PBEsol ΔSCF on r2SCAN geometries gives a H_i center in cubic Y2O3 (No. 206) (charge +1, atom: Y with 6 O at 2.22 to 2.36 Å and 1 H at 2.32 Å, 2.3 Å from the defect) (remark: such values missed their lab check, which had only other elements) an Y 3d binding energy shift with respect to the corresponding site in the pristine bulk of 0.29 eV and an Y 3d binding energy minus its site-averaged value in the defect-free lattice of 0.26 eV.